optPBE-vdW gives a sheet of Sn2PtSe6 [C2/m] (2 ML) an electron affinity of 4.96 eV. SOGGA gives the (001) surface of CsAlSe2 [C2/c] (11.1 Å film) an electron affinity of 2.52 eV. r2SCAN+D4 predicts that a (100)-oriented surface of NaAg2Cl3 [I4/mmm] (5.8 Å slab) has an electron affinity of 3.50 eV. LDA predicts that a (11-20)-oriented surface of InAlAsSb [R3m] (10.8 Å slab) has an electron affinity of 4.28 eV. r2SCAN+rVV10 predicts that a sheet of CoCrS2Br2 [P21/m] (1 layer) has an electron affinity of 5.68 eV. r2SCAN+D4 gives a (010)-oriented surface of ordered Cd0.2Zn0.8S [Imm2] (9.6 Å slab) an electron affinity of 3.58 eV. TASK predicts that a sheet of TiS2I2 [C2/m] (3 ML) has an electron affinity of 4.88 eV. r2SCAN+D3(BJ)-ATM gives a (100)-oriented surface of RbAgInCl6 [C2] (13.8 Å slab) an electron affinity of 6.49 eV. PBEsol predicts that a neutral Se vacancy (site 1 of 2) in a sheet of Mo2SSe2Te (cell size N_atoms = 36) (remark: doubtful) has an electron affinity of 3.85 eV. optB88-vdW gives a (11-20)-oriented surface of BaSrZn2Sn2 [P-3m1] (4.6 Å slab) an electron affinity of 3.01 eV. HSE06 gives the (001) surface of BaHfSe3 [Cmcm] (5.2 Å film) an electron affinity of 3.20 eV. HISS predicts that a (001)-oriented surface of KLiCu2Cl4 [I222] (12.0 Å slab) has an electron affinity of 2.27 eV.